Computed values

When MgZnAl4O8 (Amm2, orthorhombic) is calculated with LDA (remark: doubtful: it includes the strain energy of another functional's geometry), the E_f is -3.1 eV atom⁻¹. We ran HSE on LaRuFeP2 (I-4m2) (remark: doubtful: it includes the strain energy of another functional's geometry) and found that its E_f is -0.9 eV atom⁻¹. When Cs4Li3AgTi2Te8 (C2, monoclinic) is calculated with vdW-DF-C09 (remark: doubtful: it includes the strain energy of another functional's geometry), the E_f is -1.0 eV atom⁻¹. We ran SevenNet-l3i5 (machine-learned potential) on HfPtGa6 (R-3m) (remark: doubtful: it relaxed to a cell whose proportions differ from the given one's by over 8%) and found that its E_f is -0.3 eV atom⁻¹. When Ga2Te2S3 (C2/m, monoclinic) is calculated with HSE06+D3(BJ) (remark: doubtful: it includes the strain energy of another functional's geometry), the E_f is -0.4 eV atom⁻¹. When Sc3Au2Cu (P-3m1, trigonal) is calculated with TM (remark: doubtful: it includes the strain energy of another functional's geometry), the E_f is -0.5 eV atom⁻¹. When Pb2GeTe2Se (C2/c, monoclinic) is calculated with WC (remark: doubtful: it includes the strain energy of another functional's geometry), the E_f is -0.3 eV atom⁻¹. We ran GGA-PBEsol on RuCu4Au4 (I4/mmm, tetragonal) and found that its E_f is 0.1 eV atom⁻¹. When RbNbI4Cl2 (P-1, triclinic) is calculated with HSE (remark: doubtful: it includes the strain energy of another functional's geometry), the E_f is -1.1 eV atom⁻¹. When LiAgGa2S4 (I-4, tetragonal) is calculated with r²SCAN, the E_f is -0.9 eV atom⁻¹. We ran LDA on Cu2SiSSe2 (Cmc2_1, orthorhombic) (remark: doubtful: it includes the strain energy of another functional's geometry) and found that its E_f is -0.3 eV atom⁻¹. When Cu3ScIn2O6 (C2/m, monoclinic) is calculated with AM05, the E_f is -1.5 eV atom⁻¹. We ran LDA on monoclinic cobalt monogermanide (remark: doubtful: it includes the strain energy of another functional's geometry) and found that its E_f is -0.3 eV atom⁻¹. We ran r²SCAN on La6Co2N (C2/m, monoclinic) (remark: doubtful: it includes the strain energy of another functional's geometry) and found that its E_f is -0.3 eV atom⁻¹. We ran rVV10 on Sn2PbTeO4Br2 (Amm2) (remark: doubtful: it includes the strain energy of another functional's geometry) and found that its E_f is -1.3 eV atom⁻¹. We ran PET-MAD-S 1.6 (machine-learned potential) on Li2HgHF6 (C2/m, monoclinic) and found that its E_f is -2.1 eV atom⁻¹. When Cu21SiGe2 (Immm) is calculated with PET-MAD-S 1.6 (machine-learned potential), the E_f is 0.0 eV atom⁻¹. When ZrTiGe (P-62m) is calculated with GGA-PBEsol, the E_f is -0.8 eV atom⁻¹. We ran r²SCAN on MgZn3Ge2Si2O12 (P1, triclinic) and found that its E_f is -2.3 eV atom⁻¹. When Ta3NbRu4 (P4/mmm, tetragonal) is calculated with r²SCAN, the E_f is -0.3 eV atom⁻¹. When perovskite LuGaO3 (Pnma, orthorhombic) is calculated with SOGGA (remark: doubtful: it includes the strain energy of another functional's geometry), the E_f is -2.8 eV atom⁻¹. When Pd3PtSn8 (Pm-3m, cubic) is calculated with r2SCAN-L, the E_f is -0.3 eV atom⁻¹. We ran GAM on SrYAuSe3 (P2_1/m, monoclinic) (remark: doubtful: it includes the strain energy of another functional's geometry) and found that its E_f is -1.1 eV atom⁻¹. We ran r²SCAN on Mg5ZnGe3O12 (P1, triclinic) and found that its E_f is -2.4 eV atom⁻¹. When an ultrathin sheet of Hf3TiS2Se6 (C2, monoclinic) (1 layer) is calculated with LDA (remark: doubtful: it includes the strain energy of another functional's geometry), the E_f is -1.3 eV atom⁻¹. We ran HSE on Ru2Co2NiAl5 (R-3m, rhombohedral) (remark: doubtful: it includes the strain energy of another functional's geometry) and found that its E_f is -0.7 eV atom⁻¹. When In5PAs2Sb2 (Imm2, orthorhombic) is calculated with r²SCAN, the E_f is -0.3 eV atom⁻¹. When Fe2NiAs (I-4) is calculated with r²SCAN (remark: doubtful: it includes the strain energy of another functional's geometry), the E_f is 0.0 eV atom⁻¹. When Lu5SbTeO12 (P1, triclinic) is calculated with MACE-MPA-0+D3(BJ) (machine-learned potential), the E_f is -3.1 eV atom⁻¹. When Zr6Co4AgAu (I4/mmm, tetragonal) is calculated with TM (remark: doubtful: it includes the strain energy of another functional's geometry), the E_f is -0.2 eV atom⁻¹. We ran PET-OMat-S (machine-learned potential) on In4HgSe3 (Pmn21) and found that its E_f is -0.3 eV atom⁻¹. We ran TM on TiAlCoCu2 (Cmcm, orthorhombic) (remark: doubtful: it includes the strain energy of another functional's geometry) and found that its E_f is -0.4 eV atom⁻¹.